## BaPbUCoO6 [F-43m]
OFR2 results
magnetic moment per atom: 0.10 μB per atom

## Ti₄NiAl₇ (001) [Immm], d_slab = 12.0 Å
HSEsol results
density of states N(E) averaged over approximately EF ± 0.2 eV: 0.427 states/eV per atom

## Li₂O (001) [P4₂/mnm], d_slab = 4.6 Å
hybrid DFT (HSE06) results
surface energy: 1.28 J m-2

## Mg₂CoZn₃ [R3̄m], neutral Mg-on-Co antisite defect, calculated in a cell of 24 atoms
PBEsol+DMFT results
maximum dynamically screened moment of a d shell in the paramagnetic state: 0.235 μB
highest instantaneous on-site magnetic moment of the d electrons: 1.286 μB

## HPb2PF10 [P-1], Sb substituting for Pb, 1 in 4
hybrid DFT (HSE06) results
remark: doubtful: differences from other cells or methods may come from unequal k-meshes, smearings or other settings
maximum spin magnetic moment on a single atom: 0.200 μB

## NbPdCu4 [F-43m], neutral Nb vacancy, 24-atom cell
r²SCAN+SOC results
density of states N(E) averaged over approximately EF ± 0.4 eV: 0.454 states/eV per atom

## CoCu2Al8 [C2/m], (001) surface, 9.9 Å film
vdW-DF-C09 results
theoretical electronic band gap: 0.00 eV

## RbEuS₂O₈ [C2/c], N dopant on an O site (site 2 of 4), site fraction 1/32
MACE-MPA-0 (machine-learned potential) results
energy of substitution: 4.71 eV